- B20-type rhodium monogermanide: r²SCAN shortest Rh–Ge distance 2.41 Å
- Cr(C3H6O)2(SCN)2 (P-1): r2SCAN+rVV10 shortest H–C distance 1.09 Å, shortest N–C distance 1.18 Å, shortest C–O distance 1.24 Å, shortest C–S distance 1.62 Å, shortest N–Cr distance 1.99 Å
- Pb8MnSi6O21 (R-3c): r2SCAN+U shortest Si–O distance 1.62 Å, shortest Pb–O distance 2.19 Å, shortest Mn–O distance 2.22 Å
- NbCrPt$_{2}$ (P4/mmm, no. 123): r²SCAN shortest Nb–Cr distance 2.76 Å, closest Pt–Pt contact distance 2.76 Å